DFT results

the N-decorated O vacancy close to the interface of Al2O3 on Ge(001) (d = 0.4 Å from interface 1 (upper Ge(001)/a-Al2O3 interface) into amorphous Al2O3) was studied in HISS (remark: one site in one model; not checked against measurements), where its binding energy (positive if bound) relative to a free N atom (charge 0 before and after) equals 4.62 eV, its binding energy (positive if bound) relative to a free N atom (Fermi level at the VBM of Ge) equals 4.65 eV, its binding energy (positive if bound) relative to a free N atom (Fermi level at mid-gap of Ge) equals 4.77 eV and its binding energy (positive if bound) relative to a free N atom (Fermi level at the CBM of Ge) equals 5.24 eV.
Within HISS, missing O atom with N added, near the boundary of amorphous HfO2 on amorphous In2O3 (1.3 Å from interface 1 on the amorphous In2O3 side) (remark: one site in one model; a nearby site is lower; a lower state of another sort isn't counted; a lower structure may be missing; the defect moves or rebonds away from this site; includes a wider rearrangement of the stack; an unsure charge correction; not checked against measurements) is found to have a binding energy (positive if bound) relative to a free N atom (Fermi level at the CBM of amorphous In2O3) of 2.65 eV.
Within HISS, missing O atom with N added, near the boundary of amorphous Al2O3 on amorphous InGaZnO4 (6.6 Å from interface 2 on the amorphous InGaZnO4 side) (remark: one site in one model; includes a wider rearrangement of the stack; not checked against measurements) is found to have a binding energy (positive if bound) relative to a free N atom (charge 0 before and after) of 2.81 eV and a binding energy (positive if bound) relative to a free N atom (Fermi level at the CBM of amorphous InGaZnO4) of 5.05 eV.
Within r2SCAN, missing O atom with N added, near the boundary of amorphous SiO2 on amorphous InGaZnO4 (0.8 Å from interface 1 on the amorphous InGaZnO4 side) (remark: one site in one model; includes a wider rearrangement of the stack; not checked against measurements) is found to have a binding energy (positive if bound) relative to a free N atom (charge +1 before and after) of 4.33 eV.